{"formula": "Mn₃MgTe₄", "sg": "P4̄3m, No. 215", "xc": "PBEsol", "remark": "not the ground state", "bulk modulus [GPa]": 42}
{"formula": "AsSbSeTe₂", "sg": "R3m, No. 160", "xc": "PET-OMat-S+D3(BJ) (machine-learned potential)", "bulk modulus [GPa]": 38}
{"formula": "Rh₂V", "sg": "I4/mmm, No. 139", "case": "at the lattice parameters of CrRh₂", "xc": "HSE06", "bulk modulus [GPa]": 327}
{"formula": "Ga₂TiMg", "sg": "P4/mmm, No. 123", "xc": "HSE06", "bulk modulus [GPa]": 94}
{"formula": "Ru₅Cr", "sg": "Cmmm, No. 65", "xc": "MACE-MPA-0 (machine-learned potential)", "bulk modulus [GPa]": 292}
{"formula": "SnSi₅N₈", "sg": "F4̄3m, No. 216", "xc": "HSE06", "bulk modulus [GPa]": 298}
{"formula": "AgPt₆Hf", "sg": "Amm2, No. 38", "xc": "MACE-MPA-0 (machine-learned potential)", "bulk modulus [GPa]": 201}
{"formula": "B4P3Sb", "sg": "Amm2", "xc": "PBEsol", "bulk modulus [GPa]": 147}